When Cs4Cl3F in Pm-3m is calculated with DFT-PBEsol, the theoretical density is 3.568 g cm⁻³, the average distance from each atom to its closest neighbor is 3.368 Å, the unit cell dimension a is 6.737 Å, the average distance from F to its 6 nearest neighbors is 3.368 Å and the average distance from Cl to its 6 nearest neighbors is 3.368 Å.
When yttrium aluminum nitride (Y3AlN) in Cmcm is calculated with MS-PBEl, the DOS within ~0.4 eV of EF is 0.678 states/eV per atom.